- Rb3MoI3Br3 (space group P63): r2SCAN+rVV10 net magnetization 0.0 μB per atom
- Mn2FeF6 (space group Cmmm): r2SCAN+U net magnetization 0.1 μB per atom
- Nd<sub>4</sub>O<sub>5</sub>Te (space group I-4): GGA-PBE (remark: 4f moments left out) net magnetization 0.0 μB per atom
- Ca<sub>2</sub>MnOsO<sub>6</sub> (space group P2<sub>1</sub>/c): r²SCAN net magnetization 0.0 μB per atom